Calculated properties

compound, space group, functional, mean atoms-in-molecules (AIM) charge on Cs [e], mean atoms-in-molecules (AIM) charge on Sr [e], mean atoms-in-molecules (AIM) charge on Br [e]
cesium strontium bromide, Pnma, r²SCAN+rVV10, 0.86, 1.58, -0.81